Simulation summary

LDA predicts that CaMg2PAs in P3m1 has a Debye characteristic temperature from elastic data of 448.8 K.